{"formula": "W4S3Se5", "sg": "P3m1", "case": "-1% biaxial strain in the (0001) plane", "xc": "LDA", "calculated direct band gap [eV]": 1.492}